When CuPt-ordered InGaSb2 in R3m (at 1 GPa) is calculated with LDA, the volume is 30.5 Å3/atom.

When PtIrMo6 in Pm-3 is calculated with PBE, the K0 is 274 GPa.

When Nb2Ta2HfC5 in P-1 (P-1 atomic arrangement) is calculated with PBEsol, the volume is 11.2 Å3/atom.

When Zn3Cd in Pmm2 (+0.8% strain applied along the [010] axis) is calculated with PBE, the density of states within about 0.2 eV of the Fermi energy is 0.274 states/eV per atom, the Fermi velocity averaged over the Fermi surface is 10.96 10⁵ m/s, the strain-induced change in total energy is 0.258 meV atom⁻¹ and the uniaxial tensile stress (negative in compression) is 0.833 GPa.